| crystal | system | theory | remark | result |
|---|---|---|---|---|
| gas-phase reaction TiCp(NMe2)3 + H2O → TiCp(NMe2)2(OH) + HNMe2 | - | ωB97M(2)//PBE0-D3(BJ) | not checked against measurements; the barrier from the reactants' complex may be much higher | activation enthalpy at 298 K (one step, from separated reactants) 23.3 kJ/mol |
| wurtzite AlN doped with 8.33% Sc on the cation sites | (0001) layer biaxially strained by +3%, one Al44Sc4N48 quasirandom cell, no configurational averaging | r²SCAN | not checked against measurements | static permittivity perpendicular to c (at fixed strain) 8.78; static permittivity along c (at fixed strain) 10.99 |